Crystal & Symmetry & System & Theory & Remark & Result \\
\hline
Ni$_{9}$CdIn$_{2}$ & P$\bar{3}$m1, #164 & - & PBEsol+SOC & - & computed bandgap energy 0.0 eV \\
RbCdPO$_{4}$ & I$\bar{4}$, #82 & - & optB88-vdW & doubtful & direction-averaged hole mass m$_{h}$ (harmonic mean) 6.364 mₑ \\
Mg$_{3}$O$_{2}$Se & Immm, #71 & - & HSE06 & - & computed bandgap energy 2.0 eV \\
CoPtCu & Imm2, #44 & - & PBEsol & - & volume per atom 12 Å³ per atom \\
magnesium cyanamide & C2/m, #12 & - & r²SCAN & - & a-axis lattice constant 5.638 Å; cell parameter along the b axis 3.254 Å; lattice parameter c 5.075 Å; theoretical density 2.472 g/cm³; mean NN distance 1.467 Å; mean nearest-neighbour (NN) distance of carbon for a coordination number of 2 1.226 Å \\
YSc$_{2}$S$_{3}$ & P$\bar{3}$m1, #164 & - & PBEsol & - & bulk elastic modulus 107 GPa \\
BaSrNBr & R3m, #160 & - & PET-OMAD-S (machine-learned potential) & - & lowest zone-center optical phonon frequency (negative if imaginary) 73.78 cm⁻¹; average κ$_{L}$ at 300 K 2.283 W/(m K); in-plane (⊥ c) lattice thermal conductivity at 300 K 2.629 W/(m K); c-axis κ$_{lat}$ at 300 K 1.589 W/(m K); isotropic average of the lattice thermal conductivity tensor at 300 K in the absence of isotopic disorder 2.295 W/(m K) \\
BaSnN$_{2}$ & I$\bar{4}$2d, #122 & - & SOGGA & - & volume per atom 18 Å³ per atom \\
MgTlInCl$_{4}$ & Cm, #8 & - & HSE06 & - & computed bandgap energy 3.5 eV \\
Hf$_{2}$ZrCN$_{2}$ & P3m1, #156 & under uniaxial strain of +3% in the [11$\bar{2}$0] direction & HSE12s & - & density of states within about 0.2 eV of the Fermi energy 0.228 states/eV per atom; strain energy 14.68 meV atom⁻¹; σ (uniaxial, tension positive) 12.48 GPa \\
Co4HfNbSi4 & Cmmm & +2.4% uniaxial strain along [100] & MACE-MPA-0 (machine-learned potential) & - & volume per atom 13 Å³ per atom \\
CaAgIn & I4/mmm, #139 & - & WC & doubtful: it includes the strain energy of another functional's geometry & ΔE$_{f}$ -0.4 eV/atom \\
NbTiSi2 & Pmn21 & - & PBEsol & - & elastic Debye temperature θ$_{D}$ 591.9 K \\
Lu$_{2}$InSn$_{3}$O$_{6}$ & C2/m, #12 & -3% equibiaxial strain in (010) & r²SCAN & - & lowest zone-center optical phonon frequency (negative if imaginary) 36.99 cm⁻¹ \\
ordered Sn$_{0.25}$Si$_{0.75}$ & P$\bar{4}$m2, #115 & under an applied pressure of 2 GPa & r²SCAN & - & lowest zone-center optical phonon frequency (negative if imaginary) 102.7 cm⁻¹; average κ$_{L}$ at 300 K 63.88 W/(m K); in-plane (⊥ c) lattice thermal conductivity at 300 K 70.56 W/(m K); c-axis κ$_{lat}$ at 300 K 50.50 W/(m K); isotropic average of the lattice thermal conductivity tensor at 300 K in the absence of isotopic disorder 71.91 W/(m K) \\
BaSr$_{2}$Pb$_{3}$SeS$_{5}$ & Cm, #8 & - & HSE06 & - & ΔE$_{f}$ -1.4 eV/atom \\